DFT results

Task: estimate the DFT-PBE result for Cu2MgSi2O6 [R-3].
Answer: average electron effective mass 0.58 m0

Task: estimate the DFT-PBE result for InN8ScY6 [C2/m, No. 12] (+1.5% uniaxial strain along [001]).
Answer: average electron effective mass 0.26 m0

Task: estimate the DFT-PBEsol result for titanium orthosilicate [Cmmm, No. 65].
Answer: average electron effective mass 0.82 m0

Task: estimate the PBE+D3(BJ) result for S3Sb4Se3 [Pm, No. 6] (+1.2% biaxial strain in the (001) plane).
Answer: average electron effective mass 0.41 m0

Q: What does DFT-PBE give for SSeTeZn3 [P3m1, No. 156] (-1.5% biaxial strain in the (0001) plane) (remark: doubtful: the gap is so narrow that the bands may be inverted)?
A: The average electron effective mass is 0.09 m0.

Q: What does DFT-r2SCAN give for HfO8Ti2Zr [C222, No. 21] (-1.5% uniaxial strain along [010]) (remark: doubtful)?
A: The average electron effective mass is 0.80 m0.

Task: estimate the DFT-PBEsol result for YSc2GaN4 [Cm] (at 12 GPa).
Answer: average electron effective mass 0.27 m0

Q: What does PBE+D3(BJ) give for AlBN2 [P-4m2, No. 115] (-1% biaxial strain in the (001) plane)?
A: The average electron effective mass is 0.42 m0.

Q: What does r²SCAN+D3(BJ) give for selenium disulfide [C2, No. 5] (at 4 GPa) (remark: doubtful)?
A: The average electron effective mass is 1.00 m0.

Task: estimate the rev-vdW-DF2 result for GeMg3O4 [Cm, No. 8].
Answer: average electron effective mass 0.64 m0

Q: What does DFT-PBE give for Mg2SSe [Cm]?
A: The average electron effective mass is 0.23 m0.

Task: estimate the PBE+D3 result for STeZn2 [R3m, No. 160] (+0.8% biaxial strain in the (0001) plane).
Answer: average electron effective mass 0.11 m0

Task: estimate the RPBE+D3 result for HgCdZnTe3 [P3m1] (remark: doubtful: the gap is so narrow that the bands may be inverted).
Answer: average electron effective mass 0.03 m0

Task: estimate the DFT (LDA) result for Ga2Ge4O11 [P-1, No. 2].
Answer: average electron effective mass 0.37 m0

Q: What does DFT-PBEsol give for SrMgGe [F-43m] (on the lattice of CaMgGe)?
A: The average electron effective mass is 0.41 m0.

Task: estimate the DFT-PBEsol result for Cd2Se3TeZn2 [P3m1, No. 156].
Answer: average electron effective mass 0.07 m0